Computed values

At the r²SCAN level, intermetallic MnPdPtCu (F-43m) shows a G of 42.6 GPa, a Young's modulus E of 118 GPa, a Poisson ratio of 0.39, a mass density of 12.4 g/cm³, a bulk modulus (K) of 173 GPa and a universal anisotropy index (5G_V/G_R + K_V/K_R − 6) of 13.
At the r²SCAN level, LiCd4F10 (C2/m) shows a hole effective density of states (Nv) at 300 K of 9.9e+20 per cm³, a VB1–VB2 splitting in the spin channel of the VBM of 0.00 eV and an absolute VBM↑–VBM↓ separation of 0.02 eV.
At the r2SCAN+rVV10 level, Mo2WSe2S4 (P3m1) shows a m_e* (DOS) of 1.5 mₑ, a conduction-band effective DOS at 300 K of 4.6e+19 per cm³, an energy difference between the first and second conduction bands of 0.34 eV, a valence-band hole effective mass of 0.99 mₑ, a hole DOS mass m_dh of 0.93 mₑ and a hole effective density of states (Nv) at 300 K of 2.2e+19 per cm³.
At the r²SCAN level, yttrium oxyselenide (Y2O2Se) (P63/mmc) shows an electron band mass of 0.66 mₑ.
According to r²SCAN, the lanthanum gallium germanide La3Ga2Ge3 (Cmcm) has a wavelength of the reflectance dip of 400 nm and a reflectance at the dip minimum of 48 %.
At the r²SCAN level, intermetallic La3MgIn2 (P4/mmm) shows a V_zz(Mg) of 0.85 ×10²¹ V/m², a Mg-site field-gradient asymmetry parameter of 0.00, a Mg NQCC (absolute value) of 4.08 MHz, a position of the highest-frequency peak in the magnesium NQR spectrum of 1.22 MHz, a V_zz(In) of -5.98 ×10²¹ V/m² and an In-site field-gradient asymmetry parameter of 0.00.
At the r²SCAN level, the cobalt titanium sulfide CoTi4S8 (C2/m) shows a Co 3d partial density of states at the Fermi level per eV per Co atom of 0.26, a Ti 3d partial density of states at the Fermi level per eV per Ti atom of 0.72 and a S 3p partial density of states at the Fermi level per eV per S atom of 0.073.
At the r²SCAN level, V5WMo4 (P4/mmm) shows a V/N of 14.3 Å^3/atom.
At the r²SCAN level, the calcium scandium sulfide CaSc4S6 (Cmcm) shows a V/N of 19.7 Å^3/atom.
At the r²SCAN level, intermetallic YNbSn (P4/nmm) (remark: metallic, and in good metals electrons carry most of the heat) shows a B/G ratio of 3.17, a longitudinal elastic wave velocity (v_l) of 4.42 km/s, a transverse speed of sound of 2.09 km/s, an average sound speed v_avg of 2.35 km/s, a θ_D of 242 K and a κ_L,min of 0.57 W/(m K).
According to r2SCAN+rVV10, the thallium plutonium bromide Tl3Pu2Br8 (C2/m) has a NN Pu–Br separation of 2.87 Å and a NN Tl–Br separation of 3.22 Å.
According to r2SCAN+rVV10, C18H16FNO (P21) has an electron occupation of the 2p subshell per nitrogen atom of 3.2, a mean energy of the filled nitrogen 2p states measured from the valence band edge of -4.22 eV, an electron occupation of the 2p subshell per fluorine atom of 5.2 and a mean energy of the filled fluorine 2p states measured from the valence band edge of -5.92 eV.
According to r2SCAN + spin-orbit coupling, SrCuC2O6 (P-1) has an orbital moment μ_L of Cu for spins parallel to [1 −0.32 −0.41] of 0.028 μB and an orbital moment μ_L of Cu for spins parallel to [0.68 0.17 1] of 0.029 μB.
According to r²SCAN, intermetallic Mg2Rh3Sn (Cmmm) has an absorption cross section per unit volume of a small sphere in water from 400 to 700 nm of 19 μm²/μm³ and an absorption cross section per unit volume of a small sphere in water from 700 to 1350 nm of 5.9 μm²/μm³.
According to r²SCAN, the magnesium platinum germanide MgPtGe (F-43m) has an ε_1 at 633 nm of -13 and an ε″(633 nm) of 5.2.
At the r2SCAN+rVV10 level, Rb5I3Br2 (C2/m) shows a V_zz(Br) of -1.13 ×10²¹ V/m², a Br-site field-gradient asymmetry parameter of 0.46, a Br NQCC (absolute value) of 8.44 MHz and a position of the highest-frequency peak in the bromine NQR spectrum of 4.37 MHz.